Task: estimate the optB88-vdW//r2SCAN+rVV10 result for tetrakis(dimethylamido)molybdenum adsorbed on a full inhibitor layer of aniline (bound by aniline → C6H6N* + ½ H2; 2.0 per nm²), less one molecule per cell, on bare W(110) (1.48 nm² cell) (remark: not checked against measurements).
Answer: molecular ΔE_ads (negative for binding) -2.42 eV

Q: What does transition-state theory on optB88-vdW//r2SCAN+rVV10 give for the reaction toluidine → C7H8N* + H* (by C-H scission; toluidine = p-toluidine) on Mo(110) (clean surface) (1.12 nm² surface unit cell, gas-phase pressure of 10 Pa) (remark: r2SCAN+rVV10 missed its lab check on sticking probabilities)?
A: The Arrhenius E_a of the reaction from the adsorbed state at 250 °C is 0.47 eV, the log10 k_fwd (k_fwd in s⁻¹, adsorbed reactant) at 250 °C is 8.1, the base-10 logarithm of the reverse rate coefficient in s⁻¹ at 250 °C is 1.6 and the lg of the reactive collision probability at the surface at 250 °C is 0.0.